First-principles data

With r²SCAN+rVV10, we obtain for the (0001) surface of ErCl2 in P63/mmc (remark: 4f levels left out) an ionization potential of 4.29 eV.
With r2SCAN, we obtain for cubic FePd$_6$Cu in Fm-3m, #225 a K$_0$ of 182 GPa.
Calculations on Tl6W2TeO18 in P321 with r²SCAN+rVV10 yield a modulus of rigidity of 33 GPa and a Young's modulus of 92 GPa.
Calculations on AgCu3I4 in Pmn21 with r2SCAN yield a magnetization M of 0.00 μB per atom.
With an optimally tuned hybrid with spin-orbit coupling, we obtain for monoclinic Ga$_2$TaSbO$_8$ in C2/c, #15 a theoretical band gap of 5.49 eV.
Calculations on tetragonal Co$_3$BeAl$_2$(1 0 3) surface in P4/mmm, #123 (ISPIN = 1) with r2SCAN yield a surface formation energy of 2.71 J m-2.
Calculations on cubic AgHF$_2$ in Pa-3, #205 with r2SCAN yield an E$_{form}$ of -1.42 eV/atom.
Calculations on Cd31TcTe24Se8 in Cmm2 with r²SCAN+rVV10 yield a theoretical density of 5.74 g/cc, a ΔE vs. competing phases of 42 meV/atom, an atomisation energy per atom of 2.54 eV/atom and a total density of states (TDOS) at E$_F$ of 0.00 per eV per atom.
With HSE06, we obtain for orthorhombic Ti$_8$Sn$_{15}$WO$_{48}$ in Cmm2, #35 (remark: the magnetic order is undecided) a magnetization M of 0.00 μB per atom.
Calculations on cubic ScZr$_3$N in Pm-3m, #221 with r2SCAN yield a degree of elongation of the equilibrium particle shape of 1, a degree of flatness of the equilibrium particle shape of 1, a percentage area of the main crystallographic form in the equilibrium habit of 43 %, a ⟨γ⟩_Wulff of 1.69 J m-2, a formation energy of a 5-nanometer particle of -0.517 eV/atom and a particle sphericity from the Wulff construction of 0.95.
With HSE06, we obtain for orthorhombic YWN$_3$ in Pnma, #62 an atomic volume of 14.8 Å³/atom.
With r2SCAN, we obtain for a neutral vacant Si site (Va$_{Si}$) in trigonal SiC in P-3m1, #164 (Si-rich limit) a defect formation energy of 5.53 eV.